Simulation summary

At the SCAN+rVV10 level, LaPt3Al2 (Cmcm) (remark: doubtful: it includes the strain energy of another functional's geometry) shows a formation energy of -1.29 eV per atom.